Simulation summary

Task: estimate the LAK with a full core hole on r²SCAN geometries result for the mean spectrum of 8 random O atoms in amorphous multicomponent oxide with In, Ga and Zn cations in a mole ratio of 1:1:4 (pristine, quenched model 6, 1 eV broadening, energies calibrated against the measured ZnO peak) (remark: not checked against measurements; a learned potential made the glass).
Answer: maximum cross section σ_max of the sole O K-edge absorption peak 0.98 Mb

Task: estimate the r²SCAN with a full core hole result for an O atom (neighbours Ga at 2.07 Å (which has 5 O), In at 2.13 Å (6 O), In at 2.16 Å (6 O), In at 2.27 Å (6 O)) in amorphous multicomponent oxide with In, Ga and Zn cations in a mole ratio of 3:2:1 (pristine, quenched model 7, 1 eV broadening, energies calibrated against the measured ZnO peak) (remark: not checked against measurements; a learned potential made the glass).
Answer: oxygen K-edge photoabsorption cross section at peak 1 of 2 1.00 Mb and σ_peak (O K-edge, 2nd of 2 peaks) 0.86 Mb

Q: What does LAK with a full core hole on r²SCAN geometries give for an O atom (neighbours Zn at 1.88 Å (which has 3 O), In at 2.06 Å (4 O), In at 2.12 Å (5 O); 2.43 Å from the defect) at an O vacancy (charge +2; the missing O was bonded to 3 In and 1 Ga; nearest metals In at 2.4 Å, In at 2.5 Å, Ga at 2.6 Å, In at 2.8 Å and Zn at 3.4 Å) in amorphous multicomponent oxide with In, Ga and Zn cations in a mole ratio of 5:1:6 (spectrum broadened by 1 eV, photon energies calibrated using the experimental ZnO peak) (remark: not checked against measurements; a learned potential made the glass)?
A: The oxygen K-edge photoabsorption cross section at peak 1 of 5 is 1.01 Mb, the σ_peak (O K-edge, 2nd of 5 peaks) is 0.61 Mb, the O K-edge XANES peak cross-section (peak 3 of 5) is 0.61 Mb, the O K-edge absorption cross section at the 4th of 5 peaks is 0.40 Mb and the O K-edge absorption cross section at the 5th of 5 peaks is 0.46 Mb.

Q: What does r²SCAN with a full core hole give for an O atom (neighbours Ga at 1.86 Å (which has 4 O), Ga at 1.91 Å (5 O), In at 2.17 Å (5 O)) in amorphous multicomponent oxide with In, Ga and Zn cations in a mole ratio of 1:4:1 (pristine, quenched model 3, 1 eV broadening, energies calibrated against the measured ZnO peak) (remark: not checked against measurements; a learned potential made the glass)?
A: The oxygen K-edge photoabsorption cross section at peak 1 of 3 is 0.89 Mb, the σ_peak (O K-edge, 2nd of 3 peaks) is 0.81 Mb and the O K-edge XANES peak cross-section (peak 3 of 3) is 0.42 Mb.

Task: estimate the r²SCAN with half a core hole result for an O atom (neighbours Ga at 1.83 Å (which has 4 O), Ga at 1.86 Å (4 O), Ga at 1.94 Å (3 O); 3.0 Å from the defect) at an O vacancy (charge 0; the missing O was bonded to 1 In and 2 Ga; nearest metals Ga at 1.6 Å, Ga at 1.7 Å, In at 2.2 Å, In at 3.3 Å and Ga at 3.5 Å) in a-InGaO (In:Ga = 1:2) (spectrum broadened by 1 eV, photon energies calibrated using the experimental ZnO peak) (remark: not checked against measurements; a learned potential made the glass).
Answer: oxygen K-edge photoabsorption cross section at peak 1 of 3 1.28 Mb, σ_peak (O K-edge, 2nd of 3 peaks) 1.07 Mb and O K-edge XANES peak cross-section (peak 3 of 3) 0.55 Mb

Task: estimate the r²SCAN with a full core hole result for an O atom (neighbours Ga at 1.89 Å (which has 5 O), Zn at 1.97 Å (4 O), In at 2.04 Å (5 O)) in amorphous InGaZnO4 of low density (4.75 g/cm³) (defect-free, quenched sample 7, 1 eV broadening, energy scale calibrated to ZnO's measured peak) (remark: not checked against measurements; a learned potential made the glass).
Answer: oxygen K-edge photoabsorption cross section at peak 1 of 4 0.93 Mb, σ_peak (O K-edge, 2nd of 4 peaks) 0.85 Mb, O K-edge XANES peak cross-section (peak 3 of 4) 0.43 Mb and O K-edge absorption cross section at the 4th of 4 peaks 0.52 Mb

Task: estimate the r²SCAN with a full core hole result for an O atom (neighbours Ga at 1.85 Å (which has 4 O), Ga at 1.86 Å (4 O), In at 2.16 Å (6 O)) in amorphous multicomponent oxide with In, Ga and Zn cations in a mole ratio of 1:2:1 (pristine, quenched model 7, 1 eV broadening, energies calibrated against the measured ZnO peak) (remark: not checked against measurements; a learned potential made the glass).
Answer: oxygen K-edge photoabsorption cross section at peak 1 of 2 1.05 Mb and σ_peak (O K-edge, 2nd of 2 peaks) 1.07 Mb

Q: What does r²SCAN with half a core hole give for an O atom (neighbours Ga at 1.82 Å (which has 4 O), Ga at 1.83 Å (4 O), Zn at 2.03 Å (4 O)) in a-GaZnO (Ga:Zn = 2:1) (pristine, quenched model 3, 1 eV broadening, energies calibrated against the measured ZnO peak) (remark: not checked against measurements; a learned potential made the glass)?
A: The oxygen K-edge photoabsorption cross section at peak 1 of 3 is 1.14 Mb, the σ_peak (O K-edge, 2nd of 3 peaks) is 0.83 Mb and the O K-edge XANES peak cross-section (peak 3 of 3) is 0.54 Mb.

Task: estimate the r²SCAN with a full core hole result for an O atom (neighbours Ga at 1.82 Å (which has 4 O), Ga at 1.82 Å (4 O), Zn at 1.93 Å (4 O)) in a-GaZnO (Ga:Zn = 1:2) (pristine, quenched model 6, 1 eV broadening, energies calibrated against the measured ZnO peak) (remark: not checked against measurements; a learned potential made the glass).
Answer: oxygen K-edge photoabsorption cross section at peak 1 of 2 1.05 Mb and σ_peak (O K-edge, 2nd of 2 peaks) 1.08 Mb

Q: What does r²SCAN with half a core hole give for an O atom (of a hydroxyl; neighbours Zn at 1.90 Å (which has 4 O), Zn at 2.06 Å (4 O), In at 2.32 Å (6 O); H at 1.008 Å; 1.01 Å from the defect) at interstitial H (charge +1; as a hydroxyl; nearest metals Zn at 2.4 Å, Zn at 2.6 Å, Zn at 2.8 Å, Ga at 2.9 Å and In at 3.0 Å) in amorphous multicomponent oxide with In, Ga and Zn cations in a mole ratio of 1:1:2 (spectrum broadened by 1 eV, photon energies calibrated using the experimental ZnO peak) (remark: not checked against measurements; a learned potential made the glass; includes a lasting rearrangement of the glass)?
A: The oxygen K-edge photoabsorption cross section at peak 1 of 5 is 0.93 Mb, the σ_peak (O K-edge, 2nd of 5 peaks) is 1.00 Mb, the O K-edge XANES peak cross-section (peak 3 of 5) is 1.18 Mb, the O K-edge absorption cross section at the 4th of 5 peaks is 1.15 Mb and the O K-edge absorption cross section at the 5th of 5 peaks is 0.55 Mb.

Task: estimate the r²SCAN with half a core hole result for an O atom (neighbours Ga at 1.84 Å (which has 4 O), Ga at 1.94 Å (6 O), Ga at 2.02 Å (6 O), Ga at 2.22 Å (5 O)) in glassy Ga2O3 (pristine, quenched model 8, 1 eV broadening, energies calibrated against the measured ZnO peak) (remark: not checked against measurements; a learned potential made the glass).
Answer: oxygen K-edge photoabsorption cross section at peak 1 of 3 1.42 Mb, σ_peak (O K-edge, 2nd of 3 peaks) 1.00 Mb and O K-edge XANES peak cross-section (peak 3 of 3) 0.92 Mb

Task: estimate the LAK with a full core hole on r²SCAN geometries result for an O atom (neighbours Ga at 1.85 Å (which has 4 O), Zn at 2.03 Å (4 O), Zn at 2.04 Å (4 O), Zn at 2.07 Å (5 O)) in a-GaZnO (Ga:Zn = 1:1) (pristine, quenched model 8, 1 eV broadening, energies calibrated against the measured ZnO peak) (remark: not checked against measurements; a learned potential made the glass).
Answer: oxygen K-edge photoabsorption cross section at peak 1 of 2 1.25 Mb and σ_peak (O K-edge, 2nd of 2 peaks) 0.50 Mb

Q: What does r²SCAN with a full core hole give for an O atom (neighbours Zn at 1.94 Å (which has 4 O), Zn at 1.96 Å (4 O), In at 2.10 Å (5 O), Zn at 2.15 Å (4 O)) in a-InZnO (In:Zn = 1:3) (pristine, quenched model 6, 1 eV broadening, energies calibrated against the measured ZnO peak) (remark: not checked against measurements; a learned potential made the glass)?
A: The oxygen K-edge photoabsorption cross section at peak 1 of 3 is 1.11 Mb, the σ_peak (O K-edge, 2nd of 3 peaks) is 0.93 Mb and the O K-edge XANES peak cross-section (peak 3 of 3) is 0.50 Mb.

Task: estimate the LAK with a full core hole on r²SCAN geometries result for an O atom (neighbours Zn at 2.03 Å (which has 4 O), Zn at 2.08 Å (4 O), In at 2.09 Å (5 O), In at 2.17 Å (5 O); 3.36 Å from the defect) at an O vacancy (charge +2; the missing O was bonded to 3 In; nearest metals In at 2.0 Å, In at 2.3 Å, Zn at 3.3 Å, In at 3.3 Å and In at 3.6 Å) in a-InZnO (In:Zn = 2:1) (spectrum broadened by 1 eV, photon energies calibrated using the experimental ZnO peak) (remark: not checked against measurements; a learned potential made the glass; the structure isn't a minimum in HSE06; includes a lasting rearrangement of the glass).
Answer: oxygen K-edge photoabsorption cross section at peak 1 of 5 0.89 Mb, σ_peak (O K-edge, 2nd of 5 peaks) 0.73 Mb, O K-edge XANES peak cross-section (peak 3 of 5) 0.69 Mb, O K-edge absorption cross section at the 4th of 5 peaks 0.39 Mb and O K-edge absorption cross section at the 5th of 5 peaks 0.40 Mb

Q: What does r²SCAN with half a core hole give for an O atom (neighbours Zn at 1.88 Å (which has 4 O), Zn at 1.97 Å (4 O), Zn at 2.01 Å (4 O), Zn at 2.06 Å (4 O)) in a-GaZnO (Ga:Zn = 1:5) (pristine, quenched model 1, 1 eV broadening, energies calibrated against the measured ZnO peak) (remark: not checked against measurements; a learned potential made the glass)?
A: The oxygen K-edge photoabsorption cross section at peak 1 of 3 is 1.36 Mb, the σ_peak (O K-edge, 2nd of 3 peaks) is 0.49 Mb and the O K-edge XANES peak cross-section (peak 3 of 3) is 0.51 Mb.

Q: What does r²SCAN with half a core hole give for an O atom (neighbours Zn at 1.96 Å (which has 4 O), Zn at 1.97 Å (4 O), Zn at 2.07 Å (4 O), In at 2.21 Å (6 O)) in a-InZnO (In:Zn = 1:2) (pristine, quenched model 5, 1 eV broadening, energies calibrated against the measured ZnO peak) (remark: not checked against measurements; a learned potential made the glass)?
A: The oxygen K-edge photoabsorption cross section at peak 1 of 3 is 1.04 Mb, the σ_peak (O K-edge, 2nd of 3 peaks) is 1.03 Mb and the O K-edge XANES peak cross-section (peak 3 of 3) is 0.41 Mb.